Task: estimate the r2SCAN meta-GGA result for the monoclinic ZrTa<sub>5</sub>C<sub>6</sub> (100) surface (C2/m) (4.8 Å thick layer) (remark: doubtful: it includes the strain energy of another functional's geometry).
Answer: surface energy σ 3.84 J/m^2

Task: estimate the r2SCAN meta-GGA result for Li4Mg3Bi (Im-3m) (remark: doubtful: the cell and its end members may not have kept one structure).
Answer: E<sub>mix</sub> (ref. LiBi and LiMg, both P4/mmm) -63.55 meV/atom

Task: estimate the DFT-LDA result for the (100) surface of YMnAl (P4/nmm) (8.4 Å film) (remark: doubtful: it includes the strain energy of another functional's geometry).
Answer: surface energy σ 1.63 J/m^2

Task: estimate the AM05 result for TiCoGe (P-62m).
Answer: N(E) within ~0.4 eV of E<sub>F</sub> 0.789 states/eV per atom and maximum local spin moment 0.001 μ_B

Q: What does HSE06@PBE give for monoclinic W<sub>2</sub>MoS<sub>6</sub> (Cm)?
A: The calculated lowest direct bandgap is 2.137 eV.

Q: What does HSE06 hybrid DFT give for the chalcopyrite CuInSe<sub>2</sub> (110) surface (4.1 Å thick layer)?
A: The electron affinity (EA) is 3.68 eV.
Experimentally, CuInSe2 (I-42d) has an electron affinity of 4.58 eV.

Task: estimate the GGA-PBEsol result for Zr<sub>Hf</sub> (site 2 of 2) in triclinic Hf<sub>3</sub>TiC<sub>4</sub> (P-1) (site fraction 1/12).
Answer: N(E) within ~0.4 eV of E<sub>F</sub> 0.155 states/eV per atom

Task: estimate the r²SCAN+rVV10 result for neutral Va<sub>Mo</sub> (next to 6 Se) in hexagonal MoSSe (P-6m2) (24-atom simulation cell, with respect to the elemental phases) (remark: doubtful: it includes the strain energy of another functional's geometry).
Answer: defect formation energy 5.46 eV

Task: estimate the GGA-PBEsol result for orthorhombic CoCu (Pmmn).
Answer: N(E) within ~0.2 eV of E<sub>F</sub> 0.854 states/eV per atom, average Fermi velocity 3.265 10⁵ m/s, spin polarization ratio near the Fermi energy -63.07 % and maximum local spin moment 1.595 μ_B

Task: estimate the PET-OMat-S+D3(BJ) (machine-learned potential) result for cubic Li<sub>8</sub>SO<sub>3</sub> (Pm-3m).
Answer: volume 9.3 Å^3/atom

Q: What does HSE06@PBE give for trigonal MgCdTe<sub>2</sub> (P3m1)?
A: The calculated lowest direct bandgap is 2.221 eV.

Q: What does r²SCAN+rVV10 give for In<sub>Ga</sub> (4-fold site) in inverse spinel MgGa<sub>2</sub>O<sub>4</sub> (Imma) (site fraction 1/16)?
A: The energy of substitution is 1.06 eV.

Q: What does GGA-PBE give for a (001) film of NiSi (about 11 Å thick, with Pd for the outermost Ni)?
A: The WF is 4.66 eV.

Q: What does rVV10 give for orthorhombic MnCrAl<sub>2</sub>O<sub>4</sub>Cl<sub>4</sub> (Fmm2)?
A: The magnetic moment per atom is 0.58 Bohr magnetons per atom.

Q: What does r2SCAN meta-GGA give for neutral Va<sub>Nb</sub> in monoclinic YNbO<sub>4</sub> (P2/c) (24-atom simulation cell, with respect to the elemental phases) (remark: doubtful: it includes the strain energy of another functional's geometry)?
A: The defect formation energy is 17.96 eV.

Task: estimate the DFT-LDA result for the (0001) surface of TaW3 (R-3m) (5.6 Å film).
Answer: N(E) within ~0.2 eV of E<sub>F</sub> 0.954 states/eV per atom

Task: estimate the GGA-PBE result for the α-Ga<sub>2</sub>O<sub>3</sub> (0001) surface (9.0 Å thick layer).
Answer: electron affinity (EA) 3.94 eV
Measurements on Ga2O3 (C2/m) find an electron affinity of 4 eV.

Task: estimate the PET-OMAD-S (machine-learned potential) result for the orthorhombic TiNbGe<sub>4</sub> (110) surface (F222) (6.5 Å thick layer).
Answer: surface energy σ 1.59 J/m^2

Task: estimate the revTPSS result for B<sub>Si</sub> (4-fold site) in orthorhombic Ge<sub>3</sub>Si<sub>3</sub>N<sub>8</sub> (Imm2) (site fraction 1/6) (remark: doubtful: the moment doesn't fit the electron count, so bands are partly filled on this k-mesh).
Answer: cell spin magnetic moment 0.502 μ_B and maximum local spin moment 0.043 μ_B

Task: estimate the vdW-DF-cx result for Ga2AlBP4 (Cm).
Answer: calculated E<sub>gap</sub> 0.84 eV

Q: What does WC give for a sheet of MgTiO3?
A: The ionization potential is 5.19 eV.

Q: What does r2SCAN meta-GGA give for Bi<sub>Sn</sub> in orthorhombic SnGeTe<sub>2</sub> (Pmn2<sub>1</sub>) (doped with 12.5% bismuth)?
A: The N(E) within ~0.4 eV of E<sub>F</sub> is 0.124 states/eV per atom.

Task: estimate the GGA-PBEsol result for the (110) surface of HgTe (F-43m) (9.2 Å film).
Answer: ionization potential 4.90 eV
Measurements on HgTe (F-43m) find an ionisation energy of 5.5 eV (photoelectric threshold).

Task: estimate the PET-MAD-S 1.6 (machine-learned potential) result for the (110) surface of B2 RuAl (Pm-3m) (10.5 Å film).
Answer: surface energy σ 2.46 J/m^2